{"compound": "the third transition state in the aqueous cleavage of the In-P bond of In(OH)2(H2O)-PH2 (a cluster model of InP) by HF", "system": "2 further explicit waters, etchant at 1 mol/L, a path on which the metal first binds the new group; at this point: In-P breaks", "method": "B3LYP-D4/C-PCM", "In-P distance (bond to the leaving group) [Å]": 3.517, "magnitude of the imaginary frequency [cm-1]": 46}